At the RPBE+D4 level, C diffusion along the coincidence interface of Cu(111) with two sheets of graphene (coincidence lattice of 12:13 surface meshes, azimuthal rotation 16.1°, graphene strained by -1.5% and -1.5%) (remark: the same calculation in r2SCAN missed its lab check; an idealized interface; its electronic state is unsure; its dispersion energy is unsure) shows a relative energy of interstitial C, referenced to the most stable C state there of 0.00 eV.